First-principles data

We ran SevenNet-l3i5 (machine-learned potential) on the titanium molybdenum carbide TiMoC (P3m1) and found that its minimum optical phonon frequency ω_min at the Γ point (imaginary modes negative) is 215.1 cm-1.
We ran SevenNet-l3i5 (machine-learned potential) on Hg2PCl (R3m) and found that its enthalpy of formation is -0.17 eV atom⁻¹.
When the yttrium titanium germanide YTiGe (P4/nmm) is calculated with MACE-MPA-0 (machine-learned potential), the enthalpy of formation is -0.72 eV atom⁻¹.
We ran DFT (PBEsol) on monoclinic cobalt monogermanide (+4.5% (001) biaxial strain) and found that its mean density of states in a window of roughly ±0.2 eV centred on EF is 0.782 states/eV per atom.
We ran DFT (PBEsol) on ordered GaAs0.75Sb0.25 (Pmm2) and found that its cell parameter a is 4.087 Å, its length of lattice vector b is 8.186 Å, its lattice constant c is 5.756 Å, its density is 5.392 g/cm³ and its ⟨dNN⟩ is 2.475 Å.
We ran rev-vdW-DF2 on ordered W0.5Mo0.5O3 (Pmn2_1) and found that its CBM effective mass is 0.77 m₀.
When ScBi2FeO6 (R3) (+1% biaxial strain in the (0001) plane) is calculated with PBE0, the calculated E_gap is 4.11 eV.
When a nanosheet of WSSe is calculated with HSEsol (remark: doubtful), the ionization potential (IP) is 5.53 eV.
We ran r2SCAN+rVV10 on HfS2 (hafnium disulphide) (Pa-3) and found that its energy difference ΔE with respect to the octahedral 1T phase is 265.5 meV per atom.
We ran CHGNet 0.3.0+D3(BJ) (machine-learned potential) on the strontium lead tin oxide Sr2PbSnO6 (C2/m) ((001) in-plane biaxial strain of +4.5%, no out-of-plane cell relaxation) and found that its strain energy per atom is 38.47 meV per atom and its ⟨σ∥⟩ (tension positive) is 8.690 GPa.
We ran DFT (PBEsol) on Sn2CSi5 (Cmm2) and found that its cell parameter a is 7.545 Å, its length of lattice vector b is 7.758 Å, its lattice constant c is 5.526 Å, its density is 4.003 g/cm³, its ⟨dNN⟩ is 2.199 Å and its distance from carbon to the closest atom in its first coordination shell is 1.981 Å.
We ran B3LYP on Ag2SO4 (Fddd) (on the lattice of Na2SO4) and found that its calculated direct gap Eg,dir is 3.461 eV.